DFT results

Compound & Symmetry & Functional & Density of electronic states g(E) within roughly 0.2 eV on either side of the Fermi level [states/eV per atom] & Mean Fermi speed [10⁵ m/s] \\
\hline
Ti3Nb & Amm2 & vdW-DF-cx & 1.660 & 2.551 \\